First-principles data

| Crystal | Space group | Case | lab value | Functional | Result |
|---|---|---|---|---|---|
| Sb2SeTe2 | - | sheet, +1% uniaxial strain along a shortest lattice vector | - | MACE-MPA-0 (machine-learned potential) | lowest Γ-point phonon frequency excluding acoustic modes (imaginary reported as negative) 49.00 1/cm |
| AgIn | P-6m2 | +2.25% uniaxial strain along [11-20], other dimensions held | - | PET-MAD-S 1.6 (machine-learned potential) | lowest Γ-point phonon frequency excluding acoustic modes (imaginary reported as negative) 67.68 1/cm |
| Sn3Si5 | Pm | - | - | GGA-PBE | lowest Γ-point phonon frequency excluding acoustic modes (imaginary reported as negative) 53.61 1/cm |
| YScP<sub>2</sub> | P4/mmm, tetragonal | - | - | GGA-PBEsol | lowest Γ-point phonon frequency excluding acoustic modes (imaginary reported as negative) 131.6 1/cm |
| cuprite (copper(I) oxide) | - | +4.5% biaxial strain in (001), no Poisson relaxation | - | PET-OMAD-S+D3(BJ) (machine-learned potential) | lowest Γ-point phonon frequency excluding acoustic modes (imaginary reported as negative) 18.56 1/cm |
| HfO2 | P42/nmc | - | HfO2 (phase not stated): electronic permittivity = 4 (refractive index squared), refractive index = 1.95 (infrared) | r²SCAN | lowest Γ-point phonon frequency excluding acoustic modes (imaginary reported as negative) 58.20 1/cm; average electronic part of the relative permittivity 4.728; direction-averaged n(0) 2.174; birefringence n<sub>∥</sub> − n<sub>⊥</sub> relative to the optic axis -0.111 |
| SrGaSnH | P3m1 | - | - | GGA-PBE | lowest Γ-point phonon frequency excluding acoustic modes (imaginary reported as negative) 96.53 1/cm |
| Co<sub>3</sub>LaB | Pm-3m, cubic | - | - | DFT-LDA | lowest Γ-point phonon frequency excluding acoustic modes (imaginary reported as negative) 92.09 1/cm |
| K<sub>2</sub>HF | P4/mmm, tetragonal | (110)-plane biaxial strain: +1% | - | r²SCAN | lowest Γ-point phonon frequency excluding acoustic modes (imaginary reported as negative) 90.51 1/cm; average electronic part of the relative permittivity 2.233; direction-averaged n(0) 1.494 |
| yttrium niobate (YNbO<sub>4</sub>) | P2/c, monoclinic | - | - | GGA-PBEsol | lowest Γ-point phonon frequency excluding acoustic modes (imaginary reported as negative) 143.4 1/cm; average electronic part of the relative permittivity 4.987; direction-averaged n(0) 2.233 |
| Ni<sub>3</sub>Cu<sub>3</sub>In<sub>2</sub> | R-3m, rhombohedral | - | - | MACE-MPA-0 (machine-learned potential) | lowest Γ-point phonon frequency excluding acoustic modes (imaginary reported as negative) 52.74 1/cm |
| GeSSe | P-3m1, trigonal | - | - | PBE+D3(BJ) | lowest Γ-point phonon frequency excluding acoustic modes (imaginary reported as negative) 28.98 1/cm |